Simulation summary

| compound | space group | theory | remark | result | experiment |
|---|---|---|---|---|---|
| Zn2P2S6 | C2/m | r²SCAN+rVV10 | - | band gap pressure coefficient 53.3 meV/GPa; calculated ∂Eg/∂(ln V) -1.49 eV; calculated direct band gap deformation potential ∂Eg,dir/∂ln V 1.52 eV; bulk modulus under hydrostatic loading 28.1 GPa | - |
| Ag2MnSnS4 | Pmn21 | r2SCAN | - | band gap pressure coefficient 16.0 meV/GPa; calculated ∂Eg/∂(ln V) -0.89 eV; calculated direct band gap deformation potential ∂Eg,dir/∂ln V -0.89 eV; d(log moment)/d(log volume) 0.07; bulk modulus under hydrostatic loading 55.8 GPa | - |
| RbB3N2H12 | P21/c | r2SCAN | - | band gap pressure coefficient 149 meV/GPa; calculated ∂Eg/∂(ln V) -1.85 eV; calculated direct band gap deformation potential ∂Eg,dir/∂ln V -1.75 eV; bulk modulus under hydrostatic loading 12.4 GPa | - |
| Fe3Ge2O8 | P21/c | r²SCAN+U | - | band gap pressure coefficient -10.9 meV/GPa; calculated ∂Eg/∂(ln V) 1.54 eV; calculated direct band gap deformation potential ∂Eg,dir/∂ln V 0.95 eV; d(log moment)/d(log volume) 0.06; bulk modulus under hydrostatic loading 141 GPa | - |
| PdTeI2 | P-1 | r²SCAN+rVV10 | - | band gap pressure coefficient -442 meV/GPa; calculated ∂Eg/∂(ln V) 7.38 eV; bulk modulus under hydrostatic loading 16.7 GPa | - |
| Ba2SrO3 | P-3m1 | r2SCAN | - | band gap pressure coefficient -36.9 meV/GPa; calculated ∂Eg/∂(ln V) 2.97 eV; calculated direct band gap deformation potential ∂Eg,dir/∂ln V 2.97 eV; bulk modulus under hydrostatic loading 80.5 GPa | - |
| GaAl2P3 | Cc | r2SCAN | - | band gap pressure coefficient -20.7 meV/GPa; calculated ∂Eg/∂(ln V) 1.85 eV; calculated direct band gap deformation potential ∂Eg,dir/∂ln V 1.56 eV; bulk modulus under hydrostatic loading 89.5 GPa | - |
| RaBi2O6 | P-31m | r2SCAN | - | band gap pressure coefficient 29.8 meV/GPa; calculated ∂Eg/∂(ln V) -2.05 eV; calculated direct band gap deformation potential ∂Eg,dir/∂ln V -1.71 eV; bulk modulus under hydrostatic loading 68.7 GPa | - |
| Ba6Mg7H26 | Immm | r2SCAN | - | band gap pressure coefficient 15.0 meV/GPa; calculated ∂Eg/∂(ln V) -0.59 eV; calculated direct band gap deformation potential ∂Eg,dir/∂ln V -1.65 eV; bulk modulus under hydrostatic loading 39.1 GPa | - |
| Na2SeO3 | P21/c | r2SCAN | - | band gap pressure coefficient -12.2 meV/GPa; calculated ∂Eg/∂(ln V) 0.44 eV; calculated direct band gap deformation potential ∂Eg,dir/∂ln V 0.34 eV; bulk modulus under hydrostatic loading 36.3 GPa | - |
| CsSmGeSe4 | P212121 | r²SCAN+rVV10 | 4f levels left out | band gap pressure coefficient -74.7 meV/GPa; calculated ∂Eg/∂(ln V) 1.70 eV; calculated direct band gap deformation potential ∂Eg,dir/∂ln V 0.13 eV; bulk modulus under hydrostatic loading 22.8 GPa | - |
| ZnAl4As4Se | R3m | r2SCAN | - | band gap pressure coefficient -26.2 meV/GPa; calculated ∂Eg/∂(ln V) 1.92 eV; calculated direct band gap deformation potential ∂Eg,dir/∂ln V -5.12 eV; bulk modulus under hydrostatic loading 73.3 GPa | - |
| Ag2Sc2GeO6 | C2/m | r2SCAN | - | band gap pressure coefficient 30.1 meV/GPa; calculated ∂Eg/∂(ln V) -2.76 eV; calculated direct band gap deformation potential ∂Eg,dir/∂ln V -1.84 eV; bulk modulus under hydrostatic loading 91.6 GPa | - |
| MgCdSe2 | Pc | r²SCAN+rVV10 | - | band gap pressure coefficient 57.9 meV/GPa; calculated ∂Eg/∂(ln V) -2.57 eV; calculated direct band gap deformation potential ∂Eg,dir/∂ln V -2.57 eV; bulk modulus under hydrostatic loading 44.3 GPa | - |
| KTeOF3 | P42/n | r2SCAN | - | band gap pressure coefficient -32.8 meV/GPa; calculated ∂Eg/∂(ln V) 0.84 eV; calculated direct band gap deformation potential ∂Eg,dir/∂ln V 0.69 eV; bulk modulus under hydrostatic loading 25.4 GPa | - |
| CaZn3V4O12 | P-1 | r²SCAN+U | - | band gap pressure coefficient -7.7 meV/GPa; calculated ∂Eg/∂(ln V) 1.67 eV; calculated direct band gap deformation potential ∂Eg,dir/∂ln V 1.41 eV; d(log moment)/d(log volume) 0.51; bulk modulus under hydrostatic loading 218 GPa | - |
| Bi2S6O21 | P-1 | r2SCAN | - | band gap pressure coefficient 83.4 meV/GPa; calculated ∂Eg/∂(ln V) -2.42 eV; calculated direct band gap deformation potential ∂Eg,dir/∂ln V -2.51 eV; bulk modulus under hydrostatic loading 29.0 GPa | - |
| high-temperature cubic KClO4 | - | r2SCAN | - | band gap pressure coefficient 86.4 meV/GPa; calculated ∂Eg/∂(ln V) -1.57 eV; calculated direct band gap deformation potential ∂Eg,dir/∂ln V -1.59 eV; bulk modulus under hydrostatic loading 18.2 GPa | KClO4 (Pnma): bulk modulus = 19.3 GPa |
| selenate jarosite KFe3(SeO4)2(OH)6 | - | r²SCAN+U | - | band gap pressure coefficient -22.6 meV/GPa; calculated ∂Eg/∂(ln V) 1.10 eV; calculated direct band gap deformation potential ∂Eg,dir/∂ln V 1.15 eV; d(log moment)/d(log volume) 0.04; bulk modulus under hydrostatic loading 48.9 GPa | - |
| Ca2VO4 | P21/c | r²SCAN+U | - | band gap pressure coefficient -4.7 meV/GPa; calculated ∂Eg/∂(ln V) 0.45 eV; calculated direct band gap deformation potential ∂Eg,dir/∂ln V 0.10 eV; d(log moment)/d(log volume) 0.29; bulk modulus under hydrostatic loading 93.8 GPa | - |
| KLaTiO4 | P4/nmm | r2SCAN | - | band gap pressure coefficient 19.3 meV/GPa; calculated ∂Eg/∂(ln V) -1.95 eV; calculated direct band gap deformation potential ∂Eg,dir/∂ln V -2.12 eV; bulk modulus under hydrostatic loading 101 GPa | - |
| CsNaTe | P4/nmm | r²SCAN+rVV10 | - | band gap pressure coefficient 178 meV/GPa; calculated ∂Eg/∂(ln V) -3.12 eV; calculated direct band gap deformation potential ∂Eg,dir/∂ln V -3.53 eV; bulk modulus under hydrostatic loading 17.5 GPa | - |
| Ba5As2O2 | Ima2 | r²SCAN+rVV10 | - | band gap pressure coefficient 38.4 meV/GPa; calculated ∂Eg/∂(ln V) -1.65 eV; calculated direct band gap deformation potential ∂Eg,dir/∂ln V -1.63 eV; bulk modulus under hydrostatic loading 43.0 GPa | - |
| FeInF6 | R-3 | r²SCAN+U | - | band gap pressure coefficient 16.4 meV/GPa; calculated ∂Eg/∂(ln V) -0.30 eV; calculated direct band gap deformation potential ∂Eg,dir/∂ln V -0.43 eV; d(log moment)/d(log volume) -0.01; bulk modulus under hydrostatic loading 18.5 GPa | - |